Simulation summary

[DFT (PBE)] ordered HfGe0.5Si0.5O4 (#82), neutral O-site vacancy (next to 1 Ge), 24-atom cell, from the pure elements: defect formation energy = 3.77 eV
[PET-OMat-S (machine-learned potential)] tantalum niobium silicide Ta2NbSi6 (#21), neutral Nb-site vacancy, 36-atom cell, from the pure elements: defect formation energy = 3.99 eV
[DFT (PBEsol)] sodium cobalt aluminum oxide Na2CoAlO4 (#12), neutral Co-site vacancy, 32-atom cell, from the pure elements: defect formation energy = 3.97 eV
[WC] tantalum silicide Ta2Si (#140), neutral Ta-site vacancy, 24-atom cell, Ta-rich (remark: doubtful: it includes the strain energy of another functional's geometry): defect formation energy = 3.24 eV
[DFT (PBEsol)] Ca3Ag3P2As (P3), neutral Ag interstitial, 27-atom cell, from the pure elements: defect formation energy = 3.60 eV
[DFT-LDA] ordered Sn0.5Ge1.5SiN4 (#160), neutral Ge-site vacancy, 28-atom cell, from the pure elements (remark: doubtful: it includes the strain energy of another functional's geometry): defect formation energy = 7.80 eV
[DFT-LDA] Ga4Al3Sb7 (Cm), neutral Sb-on-Ga antisite (site 4 of 4), 42-atom cell, from the pure elements (remark: doubtful): defect formation energy = 1.70 eV
[PBE+D3(BJ)] MoSeTe (#187), neutral Te self-interstitial, 24-atom cell, from the pure elements: defect formation energy = 3.80 eV
[DFT (r2SCAN)] chalcopyrite AgGaS2 (I-42d), neutral Ag interstitial, 32-atom cell, from the pure elements (remark: doubtful: it includes the strain energy of another functional's geometry): defect formation energy = 2.42 eV
[PBE+D3(BJ)] GeSi2O6 (#5), neutral Li interstitial, 36-atom cell, from the pure elements (remark: doubtful: it includes the strain energy of another functional's geometry): defect formation energy = -0.45 eV
[SevenNet-0 (machine-learned potential)] tantalum niobium carbide Ta2Nb4C3 (#12), neutral Ta-on-Nb antisite defect (site 1 of 2), 27-atom cell, from the pure elements: defect formation energy = -0.15 eV
[r2SCAN+D3(BJ)] Cd6SSe5 (#8), neutral Cd-site vacancy (site 5 of 6), 24-atom cell, from the pure elements (remark: doubtful: it includes the strain energy of another functional's geometry): defect formation energy = 4.14 eV
[PET-OMat-S (machine-learned potential)] silver lead oxide Ag5Pb2O6 (#162), neutral H interstitial, 26-atom cell, from the pure elements: defect formation energy = -0.41 eV
[DFT (PBE)] NbS2, neutral S vacancy in a sheet, 36-atom cell, S-rich: defect formation energy = 1.54 eV
[DFT (PBEsol)] ordered InAl0.5Ga0.5S3 (#146), neutral Al-on-In antisite defect (site 2 of 2), 30-atom cell, from the pure elements (remark: doubtful): defect formation energy = -1.24 eV
[DFT (PBE)] In2GaSb3 (P3m1), neutral Ga vacancy, 24-atom cell, from the pure elements: defect formation energy = 2.10 eV
[DFT-LDA] NiSi3P4 (#121), neutral F interstitial, 32-atom cell, from the pure elements (remark: doubtful: it includes the strain energy of another functional's geometry): defect formation energy = -1.07 eV
[r2SCAN+rVV10] ordered W0.5Mo0.5STe (#156), neutral Mo-site vacancy, 24-atom cell, from the pure elements (remark: doubtful: it includes the strain energy of another functional's geometry): defect formation energy = 4.12 eV
[DFT (PBE)] cobalt zirconium silicide Co2ZrSi2 (#139), neutral Si-site vacancy, 25-atom cell, from the pure elements (remark: doubtful: it includes the strain energy of another functional's geometry): defect formation energy = 3.29 eV
[PET-MAD-S 1.6 (machine-learned potential)] kesterite Cu2ZnSnS4, neutral Sn-site vacancy, 32-atom cell, from the pure elements: defect formation energy = 3.51 eV
[DFT (r2SCAN)] cuprite (Cu2O), neutral Cu-site vacancy, 24-atom cell, O-rich: defect formation energy = -0.05 eV
[DFT (r2SCAN)] PbSi5C6 (#6), neutral C-site vacancy (site 1 of 6), 24-atom cell, from the pure elements: defect formation energy = 2.14 eV
[DFT (PBEsol)] hafnium nitride Hf4N3 (#139), neutral N-site vacancy (site 2 of 2), 35-atom cell, Hf-rich: defect formation energy = 0.19 eV
[DFT (r2SCAN)] Ti-Cd-Pb compound Ti2CdPb (#139), neutral Ti-on-Cd antisite defect, 32-atom cell, from the pure elements (remark: doubtful: it includes the strain energy of another functional's geometry): defect formation energy = 0.24 eV